First-principles data

r²SCAN+rVV10 gives a Cl atom (bonded to Ge of the surface) of reacted PCl3 (split into Cl2P (on Ge) and Cl (on Ge)) on bare Ge(100) p(2×2) surface with tilted dimers (surface coverage 0.78 nm⁻²) (remark: other products may be lower) a Cl(adsorbate)-Ge(surface) bond distance of 2.20 Å and a height relative to the topmost heavy atom of the surface before adsorption of 1.6 Å.